Formula  Symmetry  Case  Theory  Remark  Result
Au2ZnGa3  No. 224  -  DFT (r2SCAN)  doubtful  DOS within ~0.4 eV of EF 0.330 states/eV per atom
Mg2ZrHfN4  No. 10  -  rVV10  doubtful  me* 0.36 m0
Sm3S4  No. 220  using the La3S4 cell parameters  hybrid DFT (HSE06)  -  calculated bandgap energy 0.00 eV
TiNbZn4  No. 216  -  PET-MAD-S 1.6 (machine-learned potential)  -  polycrystalline longitudinal sound velocity 5.533 km/s; transverse elastic wave velocity in the polycrystal 3.166 km/s; Debye temperature from elastic wave velocities 428.1 K
C2H4O2SSe  No. 7  -2% strain applied along the [010] axis  rVV10  -  me* 1.02 m0
MnGe2O5  No. 2  -  SCAN  not the ground state  magnetic moment per atom 0.62 μ_B/atom
C6H8O5  No. 13  -  RS-DDH  -  calculated bandgap energy 5.61 eV
CaSbO3  C2/m  -  DFT-LDA  -  calculated bandgap energy 1.06 eV
MoPO5  No. 15  at a pressure of 4 GPa  optB88-vdW  -  magnetic moment per atom 0.13 μ_B/atom
Bi4Se3  C2/m  -  optPBE-vdW  -  E_form -0.27 eV atom⁻¹
Hf2SnSSe5  No. 8  -  DFT-LDA  doubtful: it includes the strain energy of another functional's geometry  E_form -0.98 eV atom⁻¹
CsKH2Cl4  No. 97  -  hybrid DFT (HSE06)  -  ρ_calc 2.317 g/cc; mean nearest-neighbour distance 2.037 Å; cell length a 7.237 Å; lattice parameter c 8.643 Å; average distance from the Cl site to the atoms in its nearest-neighbour shell 1.551 Å